Computed values

DFT (r2SCAN) predicts that cubic Fe7Sn (No. 229) has a bulk modulus B_0 of 159 GPa. r2SCAN+rVV10 predicts that rhombohedral Cs4MgSb2 (No. 166) has a bulk modulus B_0 of 11 GPa. r2SCAN+U gives monoclinic GaVO4 (No. 12) a bulk modulus B_0 of 161 GPa. DFT (r2SCAN) predicts that SrCaScN2 (P3m1) has a bulk modulus B_0 of 56 GPa.